1. P<sub>2</sub>Ru<sub>2</sub>Se (Pnma): r2SCAN+rVV10 volume 15.3 Å³ per atom
2. Ag<sub>2</sub>Ge<sub>2</sub>RuS<sub>5</sub> (P1): r2SCAN+rVV10 formation energy -0.33 eV per atom